DFT results

crystal  symmetry  case  method  result
Cd7S4Se3  R3m  neutral Cd vacancy (site 3 of 7), 42-atom cell, from the pure elements  SevenNet-l3i5 (machine-learned potential)  formation energy 3.15 eV
FrTl2Cl3  #139  -  N12-SX  theoretical bandgap 4.19 eV